Computed values

[r2SCAN] hafnium silicate (I41/amd), Hf-site Sb, energetically preferred configuration in each charge state (remark: not checked against measurements): Ω_rel for q = -1 with E_F at the valence-band maximum = 11.4 Å³, relaxation volume in charge state -1 with the Fermi level at the conduction band minimum = 7.5 Å³, change in formation energy per unit tensile biaxial strain in the (001) plane for charge state -1 with the Fermi level at the valence band maximum = -218 meV/%, strain coefficient of the formation energy for uniaxial stress along [100], tension positive, charge state q = -1, E_F = VBM = -104 meV/%